First-principles data

Formula	Symmetry	Case	Method	Remark	Result
Au<sub>5</sub>Ag<sub>3</sub>V<sub>2</sub>	Amm2, orthorhombic	-	PBEsol+SOC	doubtful: the cells may be in different spin or electronic states, so their differences needn't come from the stated change	DOS within ~0.4 eV of E<sub>F</sub> 0.752 states/eV per atom
ZnCdMg<sub>6</sub>Se<sub>8</sub>	P4/mmm, tetragonal	-	GGA-PBEsol	doubtful	DOS within ~0.4 eV of E<sub>F</sub> 0.147 states/eV per atom
YSc2Pt6Pd3	C2/m	-	HSEsol	-	DOS within ~0.4 eV of E<sub>F</sub> 0.521 states/eV per atom; alloy formation enthalpy from the P4/mmm parent compounds YPt<sub>2</sub>Pd and ScPt<sub>2</sub>Pd 10.35 meV per atom
Ga<sub>2</sub>Ni<sub>4</sub>AgCo	I4/mmm, tetragonal	-	r²SCAN	-	DOS within ~0.4 eV of E<sub>F</sub> 0.546 states/eV per atom; spin polarisation in the vicinity of the Fermi level -40.77 %; highest Γ-point phonon frequency of the simulation cell 296.6 1/cm; maximum site-projected spin moment 1.971 μB; alloy formation enthalpy from the P4/mmm parent compounds CoNi<sub>2</sub>Ga and AgNi<sub>2</sub>Ga 28.06 meV per atom
Au<sub>4</sub>V	Fmmm, orthorhombic	-	HSE	-	DOS within ~0.4 eV of E<sub>F</sub> 0.462 states/eV per atom
Ru<sub>4</sub>SrBaGe<sub>2</sub>AsP	Amm2, orthorhombic	-	AM05	-	DOS within ~0.4 eV of E<sub>F</sub> 0.482 states/eV per atom
Pt3AuAl8	Pm-3m	-	r²SCAN	-	DOS within ~0.4 eV of E<sub>F</sub> 0.354 states/eV per atom; highest Γ-point phonon frequency of the simulation cell 329.8 1/cm
ScTiZr6Cu4	I4mm	+1.2% biaxial strain in the (001) plane	r²SCAN	-	DOS within ~0.4 eV of E<sub>F</sub> 0.719 states/eV per atom; strain energy 2.326 meV per atom; average in-plane stress (tensile positive) 1.645 GPa
Ti<sub>4</sub>HfSc	P-6, hexagonal	-	GGA-PBEsol	-	DOS within ~0.4 eV of E<sub>F</sub> 1.113 states/eV per atom; G<sub>VRH</sub> 50.19 GPa; aggregate Young's modulus Y (VRH) 129.5 GPa; highest Γ-point phonon frequency of the simulation cell 261.7 1/cm; Poisson's ratio (Voigt–Reuss–Hill average) 0.290; polycrystalline longitudinal sound velocity 5.225 km/s
La2CdO2	Fmmm	-	GGA-PBEsol	-	DOS within ~0.4 eV of E<sub>F</sub> 0.594 states/eV per atom
In2AsSb	C2/m	-	GGA-PBEsol	-	DOS within ~0.4 eV of E<sub>F</sub> 0.491 states/eV per atom
Ir<sub>9</sub>NbTi<sub>2</sub>	P-3m1, trigonal	-	r²SCAN	-	DOS within ~0.4 eV of E<sub>F</sub> 0.558 states/eV per atom; G<sub>VRH</sub> 200.3 GPa; aggregate Young's modulus Y (VRH) 499.4 GPa; highest Γ-point phonon frequency of the simulation cell 258.1 1/cm; alloy formation enthalpy from the Pm-3m parent compounds TiIr<sub>3</sub> and NbIr<sub>3</sub> -10.94 meV per atom; Poisson's ratio (Voigt–Reuss–Hill average) 0.246
Cu<sub>2</sub>Zr<sub>8</sub>InMg	I4/mmm, tetragonal	-	optB88-vdW	-	DOS within ~0.4 eV of E<sub>F</sub> 0.849 states/eV per atom
Ta<sub>3</sub>B<sub>2</sub>S	P6<sub>3</sub>/mmc, hexagonal	-	r²SCAN	-	DOS within ~0.4 eV of E<sub>F</sub> 0.306 states/eV per atom
Hf<sub>2</sub>Mg<sub>2</sub>AsP<sub>3</sub>	Pm, monoclinic	-	r²SCAN	-	DOS within ~0.4 eV of E<sub>F</sub> 0.137 states/eV per atom; highest Γ-point phonon frequency of the simulation cell 332.4 1/cm; alloy formation enthalpy from the R-3m parent compounds MgHfAs<sub>2</sub> and MgHfP<sub>2</sub> 3.526 meV per atom
InPd	R-3m, rhombohedral	-	LAK	-	DOS within ~0.4 eV of E<sub>F</sub> 0.341 states/eV per atom
SnAu<sub>3</sub>Cu<sub>2</sub>	C2/m, monoclinic	-	r²SCAN	doubtful: it relaxed to a cell whose proportions differ from the given one's by over 8%	DOS within ~0.4 eV of E<sub>F</sub> 0.292 states/eV per atom; highest Γ-point phonon frequency of the simulation cell 157.6 1/cm; alloy formation enthalpy from the C2/m parent compounds Cu<sub>5</sub>Sn and Au<sub>5</sub>Sn -15.54 meV per atom
MgPt<sub>2</sub>La<sub>2</sub>	C2/m, monoclinic	-	GGA-PBEsol	-	DOS within ~0.4 eV of E<sub>F</sub> 0.712 states/eV per atom
Mg3Hf5ZrN3	Cm	-	HSE	-	DOS within ~0.4 eV of E<sub>F</sub> 0.386 states/eV per atom
NbMo3Pd8	C2/m	-	mBEEF	-	DOS within ~0.4 eV of E<sub>F</sub> 0.588 states/eV per atom
In<sub>2</sub>V<sub>3</sub>TiHf<sub>2</sub>C<sub>2</sub>	Fmmm, orthorhombic	-	r²SCAN+SOC	-	DOS within ~0.4 eV of E<sub>F</sub> 0.724 states/eV per atom
Ir4Cu	I4/m	-	r²SCAN	-	DOS within ~0.4 eV of E<sub>F</sub> 0.877 states/eV per atom
ZrHf<sub>5</sub>O<sub>6</sub>	P-6, hexagonal	+3% [1-100]/[0001] shear strain	N12	-	DOS within ~0.4 eV of E<sub>F</sub> 0.057 states/eV per atom; strain energy 5.079 meV per atom; σ<sub>shear</sub> 4.475 GPa
AlPtCoTi	F222, orthorhombic	-	LDA	doubtful: the average over energy may be far from the value at the Fermi level itself, and can even change the other way	DOS within ~0.4 eV of E<sub>F</sub> 0.700 states/eV per atom
Ba2SrCa	Imm2	-	HSE	-	DOS within ~0.4 eV of E<sub>F</sub> 1.236 states/eV per atom
Rb2Fe3IrAs4	C222	-	GGA-PBEsol	doubtful	DOS within ~0.4 eV of E<sub>F</sub> 0.693 states/eV per atom; G<sub>VRH</sub> 28.32 GPa; aggregate Young's modulus Y (VRH) 71.57 GPa; highest Γ-point phonon frequency of the simulation cell 323.1 1/cm; maximum site-projected spin moment 1.418 μB; alloy formation enthalpy from the I4/mmm parent compounds RbIr<sub>2</sub>As<sub>2</sub> and RbFe<sub>2</sub>As<sub>2</sub> -9.159 meV per atom
Zn<sub>3</sub>Co<sub>6</sub>Si<sub>2</sub>Ge	Cmmm, orthorhombic	-	HSE	-	DOS within ~0.4 eV of E<sub>F</sub> 0.358 states/eV per atom
Mg3Pt6CoNi2	C2/m	-	SOGGA	-	DOS within ~0.4 eV of E<sub>F</sub> 0.837 states/eV per atom; spin polarisation in the vicinity of the Fermi level -31.12 %; maximum site-projected spin moment 1.827 μB; alloy formation enthalpy from the Cmmm parent compounds MgPt<sub>2</sub>Ni and MgPt<sub>2</sub>Co -1.632 meV per atom
V<sub>2</sub>HfSnS<sub>8</sub>	P2/m, monoclinic	-	r²SCAN+D3(BJ)	-	DOS within ~0.4 eV of E<sub>F</sub> 0.376 states/eV per atom; spin polarisation in the vicinity of the Fermi level 78.58 %; maximum site-projected spin moment 1.236 μB
GaFe<sub>2</sub>CrC	P4/mmm, tetragonal	-	HSE	-	DOS within ~0.4 eV of E<sub>F</sub> 0.323 states/eV per atom; spin polarisation in the vicinity of the Fermi level -0.63 %; maximum site-projected spin moment 2.880 μB
AlSbO<sub>2</sub>	C2/m, monoclinic	-	HSE	-	DOS within ~0.4 eV of E<sub>F</sub> 0.125 states/eV per atom; highest Γ-point phonon frequency of the simulation cell 637.1 1/cm
Hg<sub>2</sub>Au<sub>4</sub>YLa<sub>5</sub>	I4mm, tetragonal	-	HSE	-	DOS within ~0.4 eV of E<sub>F</sub> 0.694 states/eV per atom